{"formula": "Ta2La5O12", "sg": "C2/m", "xc": "r2SCAN", "energy of formation [eV/atom]": -3.6}
{"formula": "(10-10) yttrium orthoaluminate surface", "sg": "P6_3cm", "xc": "r2SCAN", "surface energy [J/m2]": 1.1}
{"formula": "ordered Hg0.25Zn0.75Se", "sg": "P-43m", "xc": "r2SCAN+rVV10", "density [g/cm³]": 6.17, "energy above competing phases [meV/atom]": 20, "cohesive energy [eV/atom]": 2.72}
{"formula": "(20-21) δ-SnAu surface", "xc": "r2SCAN", "work function [eV]": 4.4}
{"formula": "Mg4SiS6", "sg": "Cc", "xc": "the study of doping limits (r2SCAN, against HSE06's band edges)", "n-type doping limit below the conduction-band bottom [eV]": 0.78}
{"formula": "Bi2SrO6", "sg": "P-31m", "xc": "G₀W₀@r2SCAN", "theoretical band gap by G0W0 [eV]": 3.12, "experiment": "optical gap = 1.93 eV (diffuse reflectance)"}
{"formula": "(210) HfTe4 surface", "sg": "P4/mcc", "xc": "r2SCAN", "work function [eV]": 4.6}
{"formula": "(102) ZnCdMg2S4 surface", "sg": "I-42m", "xc": "r2SCAN", "ionization energy [eV]": 6.5}
{"formula": "Bi2Te3O9", "sg": "P2_1/c", "xc": "HSEsol", "theoretical band gap [eV]": 4.1}
{"formula": "Sn15CrO32", "sg": "Fmmm", "xc": "B3LYP", "remark": "the magnetic order is undecided", "net moment [μB/atom]": 0.0}
{"formula": "Sc6Fe2In", "sg": "Immm", "xc": "r2SCAN", "bulk modulus [GPa]": 67}
{"formula": "LaSc2Si4", "sg": "Immm", "xc": "r2SCAN", "volume [Å³/atom]": 20}
{"formula": "BaSnS3", "sg": "Pnma", "xc": "r2SCAN+rVV10", "hole mass in the lightest direction [mₑ]": 0.67, "hole mass in the heaviest direction [mₑ]": 12, "distance from the holes' edge to the other spin's [eV]": 0.00, "holes' distance to the next band at their edge [eV]": 0.06}
{"formula": "AgCuCdSiS4", "sg": "Pc", "xc": "a learned potential, on slabs that it relaxed and DFT didn't", "mean surface energy of the equilibrium shape, from slabs that a learned potential relaxed and DFT didn't [J/m²]": 0.47, "share of the equilibrium shape on its main form of face, from slabs that a learned potential relaxed and DFT didn't [%]": 43, "flatness of the equilibrium shape, from slabs that a learned potential relaxed and DFT didn't": 1.49, "elongation of the equilibrium shape, from slabs that a learned potential relaxed and DFT didn't": 1.46, "sphericity of the equilibrium shape, from slabs that a learned potential relaxed and DFT didn't": 0.851}
{"formula": "WRu3Ba12O28", "sg": "P-1", "xc": "r2SCAN", "shear modulus [GPa]": 28, "Young's modulus [GPa]": 76}
{"formula": "SrCu9Sn4", "sg": "I4/mcm", "case": "(001) surface", "xc": "RPBE", "adsorption energy of H by RPBE [eV]": -0.08}